First-principles data

Sr2AuCd3 [No. 44] by r2SCAN -> V/N 28.5 Å3/atom